Calculated properties

We ran HSE on VGe3S8 (space group Immm) (remark: not the ground state; doubtful) and found that its ΔEf is -0.20 eV per atom.
When Ti3W5 (space group Im-3m) is calculated with HSE (remark: doubtful: it includes the strain energy of another functional's geometry), the ΔEf is 0.10 eV per atom.
When CsLi2As (space group R-3m) is calculated with r²SCAN, the ΔEf is -0.73 eV per atom.
When Ag2ZnGeS4 (space group I-42m) is calculated with MACE-MPA-0 (machine-learned potential), the ΔEf is -0.36 eV per atom. Experimentally, Ag2ZnGeS4 (phase not stated) has a formation enthalpy of -449.2 kJ/mol (298 K).
When Ga4Al2As3P3 (space group P3m1) is calculated with HSE, the ΔEf is -0.53 eV per atom.
We ran MACE-MPA-0+D3(BJ) (machine-learned potential) on AsP5 (space group Cm) and found that its ΔEf is 0.03 eV per atom.
When Sr6S5Se (space group C2/m) is calculated with AM05 (remark: doubtful: it includes the strain energy of another functional's geometry), the ΔEf is -2.07 eV per atom.
When AgNiGaAl (space group P4mm) is calculated with GGA-PBEsol, the ΔEf is -0.27 eV per atom.
When LaRu2SiAs (space group I4mm) is calculated with HSE, the ΔEf is -1.06 eV per atom.
When Be3Zn5S5Se3 (space group P3m1) is calculated with LAK (remark: doubtful: it includes the strain energy of another functional's geometry), the ΔEf is -0.97 eV per atom.
When Mo2Si (space group I4/mcm) is calculated with optPBE-vdW, the ΔEf is -0.23 eV per atom.
When PtCuPS2 (space group Cmc2_1) is calculated with r²SCAN, the ΔEf is -0.56 eV per atom.